DFT results

Calculations on Cd4Sn3GeAs8 [I-4m2, #119] with r²SCAN yield an energy of mixing from CdGeAs2 and CdSnAs2 in the P-4m2 structure of 4.966 meV/atom.